First-principles data

zinc-blende ZnSe (F-43m), +1.5% uniaxial strain along [110] | TASK | calculated band gap 2.79 eV; vs measured: unstrained ZnSe (cubic, F-43m): band gap = 2.67 eV (300 K)
KAgAlGaS4 (I-4) | DFT (LDA) | electron effective mass 0.23 electron masses